Calculated properties

NbSiTi$_2$ (space group #86), (101) facet; r2SCAN meta-GGA; surface energy per unit area: 2.33 J m-2
Mg$_{16}$PS$_{15}$ (space group #42), (010) facet; r2SCAN meta-GGA; surface energy per unit area: 0.63 J m-2
Mn$_2$Te$_4$Zn (space group #227), (100) facet; r2SCAN meta-GGA; surface energy per unit area: 0.33 J m-2
RuIn2 (space group Fm-3m), (111) surface; r2SCAN meta-GGA; surface energy per unit area: 0.99 J m-2
LiNbO3-type zinc metastannate, (01$\bar{1}$5) facet; r2SCAN meta-GGA (remark: may be polar); surface energy per unit area: 1.64 J m-2
Fe$_6$Ge$_5$ (space group #12), (001) facet; r2SCAN meta-GGA; surface energy per unit area: 1.29 J m-2
rocksalt tin arsenide, (100) facet; r2SCAN meta-GGA; surface energy per unit area: 0.38 J m-2
AgF$_4$Na$_2$ (space group #14), (10$\bar{2}$) facet; r2SCAN meta-GGA; surface energy per unit area: 0.28 J m-2
AgBiP$_2$Se$_6$ (space group #148), (0001) facet; r2SCAN+rVV10; surface energy per unit area: 0.14 J m-2
Ga8As7P (space group F-43m), (110) surface; r2SCAN meta-GGA; surface energy per unit area: 0.74 J m-2
Nb$_5$Ta$_2$Ti$_4$ (space group #2), (011) facet; r2SCAN meta-GGA; surface energy per unit area: 2.20 J m-2
AsNiO$_3$ (space group #162), (10$\bar{1}$0) facet; r2SCAN+U; surface energy per unit area: 0.82 J m-2
CoN$_2$Ti$_4$ (space group #12), (11$\bar{2}$) facet; r2SCAN+rVV10; surface energy per unit area: 1.89 J m-2
DyGa$_3$ (space group #166), (10$\bar{1}$4) facet; r2SCAN meta-GGA; surface energy per unit area: 1.04 J m-2
PS$_2$Sc$_4$ (space group #63), (012) facet; r2SCAN+rVV10; surface energy per unit area: 1.21 J m-2
Hf$_2$NZn (space group #63), (010) facet; r2SCAN meta-GGA; surface energy per unit area: 1.66 J m-2
LaP$_6$Si$_2$ (space group #36), (010) facet; r2SCAN meta-GGA; surface energy per unit area: 0.78 J m-2
Pt4Ag (space group R-3m), (01-15) surface; r2SCAN meta-GGA; surface energy per unit area: 1.52 J m-2
MgHfO$_3$ (magnesium hafnate) (space group #161), (10$\bar{1}$4) facet; r2SCAN+rVV10 (remark: may be polar); surface energy per unit area: 2.12 J m-2
CoFeP (space group #62), (101) facet; r2SCAN meta-GGA; surface energy per unit area: 1.87 J m-2
Fe$_3$SiZr$_2$ (space group #194), (11$\bar{2}$2) facet; r2SCAN meta-GGA; surface energy per unit area: 2.32 J m-2
monoclinic silver(II) oxide, (10$\bar{1}$) facet; r2SCAN meta-GGA; surface energy per unit area: 1.02 J m-2
AsInS$_4$ (space group #82), (121) facet, a different cut; r2SCAN meta-GGA; surface energy per unit area: 0.39 J m-2
AlI$_6$Sb (space group #11), (20$\bar{1}$) facet; r2SCAN+rVV10; surface energy per unit area: 0.08 J m-2
BiPd$_2$Po (space group #187), (10$\bar{1}$0) facet; r2SCAN+rVV10; surface energy per unit area: 0.83 J m-2
Cu3Au-type GeMn$_3$, (100) facet; r2SCAN meta-GGA; surface energy per unit area: 1.53 J m-2
Mg3CdGa8Sn4N16 (space group I-4m2), (101) surface; r2SCAN meta-GGA (remark: may be polar); surface energy per unit area: 2.16 J m-2
Mg$_3$N$_3$OP (space group #31), (120) facet; r2SCAN+rVV10; surface energy per unit area: 1.85 J m-2
La$_3$O$_{12}$Sc$_5$ (space group #230), (110) facet; r2SCAN meta-GGA; surface energy per unit area: 1.66 J m-2
BaTiSi3O9 (space group P-6c2), (10-10) surface; r2SCAN meta-GGA (remark: may be polar); surface energy per unit area: 1.45 J m-2
Nb$_{21}$S$_8$ (space group #87), (110) facet; r2SCAN meta-GGA; surface energy per unit area: 1.67 J m-2
IrO$_6$Sr$_4$ (space group #167), (12$\bar{3}$2) facet; r2SCAN meta-GGA; surface energy per unit area: 1.13 J m-2